Calculations on a free-standing (010) film of 6 cation layers cut from antipolar orthorhombic (Pbca) ZrO2 (indexed on a 10.1 × 5.3 × 5.1 Å cell, bare) with one-shot HSE06 on r²SCAN+rVV10 orbitals and geometries (remark: not checked against measurements) yield a specific surface energy (mean of both faces) of 1.54 J/m², an energy with respect to the bulk monoclinic (P21/c) phase of 465.9 meV per cation and an energy of the uncleaved crystal above the bulk monoclinic phase (space group P21/c) of 54.5 meV per cation.